BEEF-vdW run on Ag₇Pt (No. 225), with the lattice vectors of Rh₇Pt finished: calculated electronic band gap = 0.00 eV
MACE-MPA-0 (machine-learned potential) run on TiWN (No. 157) finished: frequency of the lowest Γ-point optical mode (negative values denote imaginary frequencies) = 54.64 cm⁻¹
HSE06 run on ZrNi₅As (No. 123), with the lattice vectors of ZrPd₅As finished: calculated electronic band gap = 0.00 eV
optB88-vdW run on Ba₂Rh₂Zn (No. 166), -2.4% isotropic strain within the (0001) plane finished: calculated electronic band gap = 0.00 eV
LDA run on Ga2AlP2As (P3m1), +3.6% biaxial strain in the (0001) plane finished: calculated min. direct gap = 0.632 eV
EAM (force field) run on Fe₇Al₂ (No. 164), +2.4% isotropic strain within the (0001) plane finished: volume = 12.9 Å³/atom
N12 run on RuPd₅ (No. 189) finished: volume = 14.6 Å³/atom
r2SCAN run on Sc₃Se₂S (No. 71) finished: frequency of the lowest Γ-point optical mode (negative values denote imaginary frequencies) = 97.16 cm⁻¹
rVV10 run on HfZr₂S₅Se (No. 156) finished: elastic stiffness constant C13 = 11.20 GPa, elastic stiffness constant C33 = 42.72 GPa, elastic stiffness constant C44 = 9.94 GPa, ν (Hill average) = 0.240
PBEsol run on Mg₄TeO₃ (No. 186) finished: electron band mass = 0.24 mₑ
PBEsol run on La2Mn2O3Se2 (I4/mmm) finished: volume = 17.1 Å³/atom
SevenNet-0 (machine-learned potential) run on Pd₇PtIn₄ (No. 2) finished: B0 = 136 GPa
SevenNet-l3i5 (machine-learned potential) run on Ru2PdAl3 (Cmmm) finished: Voigt–Reuss–Hill shear modulus = 57.85 GPa, Young's modulus E in the Hill approximation = 157.2 GPa, ν (Hill average) = 0.359, longitudinal sound velocity vl (polycrystalline) = 5.785 km s⁻¹, polycrystalline shear wave velocity = 2.712 km s⁻¹, Debye temperature from elastic constants = 379.8 K
HSE06 run on AlB2-type HfB₂, (101̄0) biaxial strain, ε∥ = +2.25%, ε⊥ = 0 finished: mean density of states in a window of roughly ±0.2 eV centred on EF = 0.090 states/eV per atom, energy relative to the unstrained structure = 19.97 meV per atom, direction-averaged in-plane stress σip (positive for tension) = 13.70 GPa
PBEsol run on Mg₄CuGa (No. 97) finished: frequency of the lowest Γ-point optical mode (negative values denote imaginary frequencies) = 120.7 cm⁻¹
LDA run on TiSi2C3 (P3m1) (remark: doubtful) finished: electron band mass = 0.94 mₑ